Calculated properties

crystal & case & functional & remark & energetically favoured charge state with E_F at the top of the Si0.5Ge0.5 valence band [e] & q (E_F at Si0.5Ge0.5 CBM) [e] \\
\hline
vacant Si site near the interface between a pseudomorphic Si0.5Ge0.5 layer and its Si(001) substrate & 7.5 Å on the Si side of interface 1, site bonded to 4 Si atoms & r2SCAN & one site in one model; shallow levels aren't counted & 0.00 & -2 \\
a Ge vacancy near the interface of SiO2 on Si0.5Ge0.5(001) strained to Si & 6.2 Å into the Si0.5Ge0.5 from interface 2, at a site bonded to 2 Ge + 2 Si & TASK & one site in one model; shallow levels aren't counted & 0.00 & -2 \\